DFT results

Task: estimate the DD-PBE0 on HSE06 geometries result for interstitial Sc in diamond cubic Si [Fd-3m] (charge +2, spin 1/2, about C3v symmetry, nucleus: Si with 4 Si at 2.35 to 2.36 Å, 4.55 Å from the atom with the most spin, mean of 3 alike).
Answer: net spin on the atom (in its Voronoi cell) 0.005 electrons

Q: What does DFT-r2SCAN give for a Ga atom (with a share of the trapped electrons; neighbours O at 1.88, 1.91 and 1.95 Å; nearest metal Ga at 2.56 Å; 1.7 Å from the defect) at an O vacancy (charge 0; the missing O was bonded to 1 In and 2 Ga; nearest metals Ga at 1.7 Å, Ga at 1.7 Å, In at 2.5 Å, In at 2.9 Å and Ga at 3.2 Å) in amorphous indium-gallium oxide (1:1 In:Ga) (remark: not checked against measurements; a learned potential made the glass; with the core hole its sign may differ)?
A: The initial-state Ga 1s binding-energy shift (relative to its element's mean in the defect-free film) is -0.08 eV and the initial-state Ga 1s binding-energy shift (relative to the same atom without the defect) is 0.11 eV.

Q: What does transition-state theory on r2SCAN+rVV10 give for the reaction C5H15N2OSi* + H* → C5H16N2OSi at a full inhibitor layer of tris(dimethylamino)(methyl)silane (bound by SiMe(NMe2)3 + H* → SiC5H15N2* + C2H7N; 1.8 per nm²) on amorphous Al2O3 with 7.2 OH per nm² (1.11 nm² cell) (remark: this method missed its lab check on layers' densities and losses; one patch of a glass that a learned potential made; the slab has a lower form)?
A: The Arrhenius activation energy of the forward reaction (250 °C) is 0.68 eV, the log10 of the prefactor of the forward reaction in s⁻¹ (250 °C) is 14.0, the log10 of the rate constant of the forward reaction in s⁻¹ (250 °C) is 7.4, the log10 of the reverse rate constant in s⁻¹ (250 °C) is 12.8, the Arrhenius activation energy of desorption of the gaseous product (250 °C) is 1.13 eV and the log10 of the prefactor of desorption of the gaseous product in s⁻¹ (250 °C) is 18.8.

Q: What does transition-state theory on HSE06-D3(BJ)//r2SCAN+rVV10 give for the reaction H2 → H* + H* on native cobalt oxide, modelled as wurtzite CoO(0001) with 5.7 bridging OH/nm² (surface cell area 1.40 nm², p = 10 Pa) (remark: r2SCAN+rVV10 missed its lab check on barriers; the product can fall back, so it assumes a further step that takes 1 s; with estimated vibrations)?
A: The log10 of the net rate per site in s⁻¹, ignoring competing reactions (150 °C) is -8.4, the log10 of the net rate per site in s⁻¹, ignoring competing reactions (250 °C) is -8.7, the log10 of the net rate per site in s⁻¹, ignoring competing reactions (350 °C) is -8.9 and the log10 of the net rate per site in s⁻¹, ignoring competing reactions (450 °C) is -9.1.